First-principles data

| Compound | Space group | Case | Method | Remark | Result |
|---|---|---|---|---|---|
| Hf2Ta2CN3 | #65 | constrained to the Hf2Zr2CN3 lattice | PBEsol | - | electronic density of states near the Fermi level (within about 0.2 eV) 0.334 states/eV per atom |
| Cu3Rh2Pt | #156 | constrained to the Ru3Rh2Pt lattice | vdW-DF-C09 | - | electronic density of states near the Fermi level (within about 0.2 eV) 1.263 states/eV per atom; maximum atom-resolved spin moment 0.003 Bohr magnetons |
| ordered GeS0.5Te1.5 | #8 | (001) biaxial strain, ε = -0.8% | rVV10 | - | electronic density of states near the Fermi level (within about 0.2 eV) 0.433 states/eV per atom; E(ε) − E(0) 0.712 meV per atom; half-trace of the in-plane stress tensor (compression negative) -0.449 GPa |
| LuRu2 | #227 | - | PBEsol | - | electronic density of states near the Fermi level (within about 0.2 eV) 1.126 states/eV per atom; ħω_p (directional average) 3.960 eV; (ρλ)_avg over directions 11.69 10⁻¹⁶ Ω m² |
| LaAgMgAl4 | P4/mmm | - | LDA | - | electronic density of states near the Fermi level (within about 0.2 eV) 0.373 states/eV per atom |
| TaPtAl | #107 | - | WC | - | electronic density of states near the Fermi level (within about 0.2 eV) 0.315 states/eV per atom; average Fermi velocity 4.310 10⁵ m/s |
| V2Zn5In | #21 | - | WC | - | electronic density of states near the Fermi level (within about 0.2 eV) 0.463 states/eV per atom; spin polarization near EF -66.56 %; maximum atom-resolved spin moment 2.273 Bohr magnetons |
| TiCu2Al | P4/mmm | - | PBEsol | - | electronic density of states near the Fermi level (within about 0.2 eV) 0.825 states/eV per atom; average Fermi velocity 3.375 10⁵ m/s; ħω_p (directional average) 4.706 eV; intraband plasma frequency ωp (E ∥ ab) 3.745 eV; free-carrier plasma energy in the c direction 6.195 eV; (ρλ)_avg over directions 8.473 10⁻¹⁶ Ω m² |
| TiWCN | #109 | - | vdW-DF2 | - | electronic density of states near the Fermi level (within about 0.2 eV) 0.585 states/eV per atom |
| MgAgBi | #186 | - | HSE06 | - | electronic density of states near the Fermi level (within about 0.2 eV) 0.175 states/eV per atom; VRH shear modulus G 9.74 GPa; Hill-averaged Young's modulus 27.57 GPa; C11 72.47 GPa; C12 61.23 GPa; C13 33.97 GPa |
| SrRh3Sn2 | #183 | - | LDA | doubtful | electronic density of states near the Fermi level (within about 0.2 eV) 0.445 states/eV per atom |
| BaYCa2Pt | #123 | - | r2SCAN | doubtful | electronic density of states near the Fermi level (within about 0.2 eV) 0.857 states/eV per atom |
| LaNiAl3 | #107 | - | r2SCAN+rVV10 | - | electronic density of states near the Fermi level (within about 0.2 eV) 0.533 states/eV per atom |
| ScPdCuGe2 | I-4m2 | -1.2% biaxial strain in the (001) plane | WC | - | electronic density of states near the Fermi level (within about 0.2 eV) 0.367 states/eV per atom; E(ε) − E(0) 2.092 meV per atom; half-trace of the in-plane stress tensor (compression negative) -1.885 GPa |
| Ba2Au2Zn | Immm | on the lattice of Ba2Rh2Zn | PBEsol | - | electronic density of states near the Fermi level (within about 0.2 eV) 0.539 states/eV per atom; ħω_p (directional average) 3.874 eV; (ρλ)_avg over directions 18.11 10⁻¹⁶ Ω m² |
| TaTiRu3Co3 | #99 | - | PBEsol | doubtful: the average over energy may be far from the value at the Fermi level itself, and can even change the other way | electronic density of states near the Fermi level (within about 0.2 eV) 1.171 states/eV per atom |
| Ca3MgO | #221 | - | r2SCAN+D3(BJ) | - | electronic density of states near the Fermi level (within about 0.2 eV) 0.512 states/eV per atom |
| Ba3PtN | #221 | - | HSE06 | - | electronic density of states near the Fermi level (within about 0.2 eV) 0.421 states/eV per atom |
| B31 NiSi | - | +2.25% axial strain along [010] at fixed cross-section | HISS | - | electronic density of states near the Fermi level (within about 0.2 eV) 0.165 states/eV per atom; E(ε) − E(0) 5.259 meV per atom; tension-positive uniaxial stress 6.143 GPa |
| Y2Ir2In | #71 | (100) biaxial strain, ε = -3% | SCAN | - | electronic density of states near the Fermi level (within about 0.2 eV) 0.669 states/eV per atom |
| ordered Zr0.5Ti0.5Te2 | #12 | +2.4% axial strain along [100] at fixed cross-section | rVV10 | - | electronic density of states near the Fermi level (within about 0.2 eV) 0.409 states/eV per atom; E(ε) − E(0) 2.189 meV per atom; tension-positive uniaxial stress 0.908 GPa |
| In3NPAs | #156 | at p = 4 GPa | PBEsol | - | electronic density of states near the Fermi level (within about 0.2 eV) 0.117 states/eV per atom |
| TiSnSe4 | #164 | - | optB86b-vdW | - | electronic density of states near the Fermi level (within about 0.2 eV) 0.210 states/eV per atom |
| SrPdP | #187 | - | rSCAN | - | electronic density of states near the Fermi level (within about 0.2 eV) 0.441 states/eV per atom; average Fermi velocity 6.104 10⁵ m/s |